Simulation summary

## Cd₂GeTe₄ [I4̄]
HSEsol results
volume: 32 Å³/atom